DFT results

We ran PBEsol on TlPa3O8 (R-3m) and found that its bulk modulus is 113 GPa.
When a (100)-oriented surface of Rh2Ir2Si3As (Pc) is calculated with r2SCAN (remark: on the Si side of (100), O next to Si, H to Ir), the dissociation barrier of adsorbed H2O (r2SCAN) is 0.20 eV, the adsorption energy ΔE_ads of H2O dissociated into neighboring fragments, calculated with r2SCAN is -1.83 eV and the r2SCAN saddle-point energy for H2O dissociation is -0.5 eV.